Computed values

Calculations on the reaction O-H* + GeCl4 + MeNH2 → O-GeCl3* + MeNH2·HCl (first ligand exchange) on α-cristobalite SiO2(101) with a single-silanol density of 4.9 nm⁻² (in-plane supercell area of 1.63 nm²) with r2SCAN+rVV10 (remark: not checked against measurements) yield a co-adsorption energy of both molecules before reaction (negative if bound) of -1.41 eV, a reaction energy (from the separated reactants to the separated products) of -0.51 eV, a reaction energy (from the separated reactants to the separated products, at the best site found) of -0.61 eV, a reaction energy (from the separated reactants to the adsorbed products, before desorption) of -1.95 eV and a desorption energy of the gaseous product of 1.43 eV.